Calculated properties

In3PAs2 in I-4m2
functional: LAK
enthalpy of formation: -0.45 eV/atom

C6H8Br4Hg2N2 in P-1, lattice parameters set to C6H8Cl4Hg2N2 values
functional: HSE06+D3(BJ)
electron band mass: 1.01 m₀